initially bare Si(100), with buckled dimers (p(2×2)), after adding 13.5 F per nm², one impact of a neutral 25 eV Kr atom, incident along the normal, aimed at a point 0.1 Å from the highest Si atom, on a line that passes 1.30 Å from F 0.8 Å above the top and 1.50 Å from F 0.6 Å above the top, slab at 0 K
functional: r2SCAN molecular dynamics
remark: not checked against measurements; the slab is thin for this impact; one trajectory, not a mean
kinetic energy of the reflected Kr: 0.60 eV
share of its energy that the reflected Kr keeps: 2.4 %
exit angle of the reflected Kr (from the normal): 36 degrees
scattering angle of the reflected Kr (from its incident direction): 144 degrees

clean TiN(100) surface, one impact of a neutral 25 eV Kr atom, incident along the normal, on a line that passes 1.08 Å from N at the top and 1.12 Å from Ti 0.2 Å below the top, slab at 0 K
functional: r2SCAN molecular dynamics
remark: not checked against measurements; one trajectory, not a mean
kinetic energy of the reflected Kr: 7.94 eV
share of its energy that the reflected Kr keeps: 31.8 %
exit angle of the reflected Kr (from the normal): 5 degrees
scattering angle of the reflected Kr (from its incident direction): 175 degrees